- spinel CoCr$_2$O$_4$ in Fd$\bar{3}$m: revTPSS lattice parameter along the a axis 8.323 angstrom; vs experimental value: a = 8.332 Å (spinel, X-ray diffraction)
- zincite (ZnO): PBE0 ε$_∞$ 3.72; vs experimental value: electronic permittivity 3.7 (wurtzite, 298 K)